Computed values

When W-site Pb in free-standing 2H-WS2 single layer is calculated with dielectric-dependent range-separated hybrid r²SCAN (remark: such values missed their lab check), the double acceptor level (1-/2-) above Ev is 2.47 eV, the double acceptor level (1-/2-) below Ec is 0.45 eV and the Fermi-level position of the -1/-2 charge-state transition, with the vacuum level as zero is -3.96 eV.
When the C_O-F_O associate in o-HfO2 (Pca21, No. 29) (most stable geometry for each charge state) is calculated with r2SCAN meta-GGA (remark: not checked against measurements), the transition level (1-/3-) above Ev is 4.91 eV, the dε(-1/-3)/dP, referenced to the VBM is 17 meV/GPa and the d(EC − ET)/dp, -1/-3 level is -6 meV/GPa.
We ran HSE06 + a hydrogenic model with r²SCAN's band mass on Te on P's site in zinc-blende InP (F-43m) (remark: this method missed its lab check) and found that its donor level (1+/0) above Ev is 1.42 eV and its donor ionization energy (1+/0) is 0.00 eV. Experiment gives InP (F-43m) a defect level below the conduction band of 0.008 eV (for Te, donor) and a defect level below the conduction band of 7 meV, or 0.007 eV (for Te, donor).
We ran HSE06 hybrid DFT on the Pt_i defect in rutile TiO2 (P42/mnm, No. 136) (remark: a lower state may be missing; spin-orbit coupling matters here, and is left out; less sure for a partly filled d or f shell; the host's gap is unsure; this method missed its lab check) and found that its transition level (4+/2+) above Ev is 2.50 eV and its transition level (4+/2+) below Ec is 0.91 eV.
We ran G0W0@r²SCAN + r²SCAN relaxation energies on the Hf_Al defect in Al7BN8 (Cm, No. 8) (atomically ordered alloy, substitution at the 4b Wyckoff site, 4 neighbouring N atoms, average site–N distance 1.90 Å) (remark: a lower state may be missing; spin-orbit coupling matters here, and is left out; less sure for a partly filled d or f shell; the host's gap may be too narrow; not converged with the cell's size; not checked against measurements) and found that its donor level (1+/0) above Ev is 4.24 eV and its acceptor ionization energy (0/1-) is 4.46 eV.
We ran r²SCAN+rVV10 with HSE06 band edges + a hydrogenic model with r²SCAN's band mass on the Li_Zn defect in zinc-blende ZnTe (remark: spin-orbit coupling matters here, and is left out; this method missed its lab check) and found that its acceptor ionization energy (0/1-) is 0.07 eV and its acceptor level (0/1-) below Ec is 2.25 eV. In the lab, ZnTe (F-43m) shows a defect level above the valence band of 60.5 meV (for Li, acceptor) and a defect level above the valence band of 0.06 eV (for Li, acceptor, Zn site, ionization energy).
We ran r²SCAN with HSE06 band edges + a polaron self-interaction correction on the Na_i defect in Pb2ZrTiO6 (R3m, No. 160) (remark: a lower state may be missing; the host's gap is unsure) and found that its donor level (1+/0) above Ev is 3.29 eV and its donor ionization energy (1+/0) is 0.59 eV.
We ran dielectric-dependent range-separated hybrid r²SCAN on Ti substitution at Mo paired with a neighbouring H adatom, free-standing 2D 2H-MoS2 (remark: the same atoms are lower as another defect; such values missed their lab check) and found that its donor level (1+/0) above Ev is 0.29 eV, its donor ionization energy (1+/0) is 2.46 eV, its Fermi-level position of the +1/0 charge-state transition, with the vacuum level as zero is -6.37 eV, its acceptor ionization energy (0/1-) is 1.20 eV, its acceptor level (0/1-) below Ec is 1.56 eV and its Fermi-level position of the 0/-1 charge-state transition, with the vacuum level as zero is -5.46 eV.
We ran dielectric-dependent range-separated hybrid r²SCAN on Cr_i (intralayer) in free-standing monolayer 2H-WSe2 (remark: the same atoms are lower as another defect; such values missed their lab check) and found that its double donor level (2+/1+) above Ev is 0.17 eV, its double donor level (2+/1+) below Ec is 2.41 eV, its Fermi-level position of the +2/+1 charge-state transition, with the vacuum level as zero is -5.60 eV, its donor level (1+/0) above Ev is 1.10 eV, its donor ionization energy (1+/0) is 1.48 eV and its Fermi-level position of the +1/0 charge-state transition, with the vacuum level as zero is -4.67 eV.
We ran HSE06 hybrid DFT on the Pt_Mg defect in MgO (Fm-3m, No. 225) (remark: spin-orbit coupling matters here, and is left out; less sure for a partly filled d or f shell; the host's gap may be too narrow) and found that its double donor level (2+/1+) above Ev is 2.69 eV, its double donor level (2+/1+) below Ec is 3.85 eV, its donor level (1+/0) above Ev is 3.30 eV, its donor ionization energy (1+/0) is 3.24 eV, its acceptor ionization energy (0/1-) is 4.82 eV and its acceptor level (0/1-) below Ec is 1.72 eV.
We ran DD-RSH-CAM on the Se_N defect in beta-Si3N4 (Wyckoff position 2c, coordinated by 3 Si at an average distance of 1.73 Å) (remark: the carriers may be the host's own; a charge may not be stable; this method missed its lab check) and found that its triple donor level (3+/2+) above Ev is 0.58 eV and its triple donor level (3+/2+) below Ec is 6.30 eV.
When the Mo_Be defect in wurtzite BeO (P63mc, No. 186) is calculated with r²SCAN with HSE06 band edges (remark: less sure for a partly filled d or f shell; an unsure finite-size correction; a charge may not be stable; the host's gap may be too narrow), the triple acceptor level (2-/3-) above Ev is 8.58 eV and the triple acceptor level (2-/3-) below Ec is 0.98 eV.
We ran HSE06 hybrid DFT on interstitial O in β-Ga2O3 (C2/m) (in its lowest form at each charge) (remark: not checked against measurements) and found that its transition level (0/2-) above Ev is 3.30 eV, its dε(0/-2)/dP, referenced to the VBM is 3 meV/GPa and its d(EC − ET)/dp, 0/-2 level is 43 meV/GPa.
We ran rev-vdW-DF2 on Ga_ad on free-standing ML GaS (remark: such values missed their lab check) and found that its donor level (1+/0) above Ev is 1.88 eV, its donor ionization energy (1+/0) is 0.55 eV, its Fermi-level position of the +1/0 charge-state transition, with the vacuum level as zero is -4.57 eV, its acceptor ionization energy (0/1-) is 2.16 eV, its acceptor level (0/1-) below Ec is 0.27 eV and its Fermi-level position of the 0/-1 charge-state transition, with the vacuum level as zero is -4.29 eV.
When the Mo_i defect in tetragonal perovskite BaTiO3 is calculated with HSE06 hybrid DFT (remark: the perfect host is probably unstable at 0 K; a lower state may be missing; less sure for a partly filled d or f shell; the host's gap is unsure; this method missed its lab check), the double donor level (2+/1+) above Ev is 2.94 eV, the double donor level (2+/1+) below Ec is 0.42 eV, the donor level (1+/0) above Ev is 3.27 eV and the donor ionization energy (1+/0) is 0.10 eV.
When adsorbed Pt atom (Pt_ad) on free-standing monolayer 1T-SnS2 is calculated with HSE06 hybrid DFT (remark: the defect holds the carrier little better than the perfect sheet does; such values missed their lab check), the double donor level (2+/1+) above Ev is 0.00 eV, the double donor level (2+/1+) below Ec is 2.52 eV and the Fermi-level position of the +2/+1 charge-state transition, with the vacuum level as zero is -7.44 eV.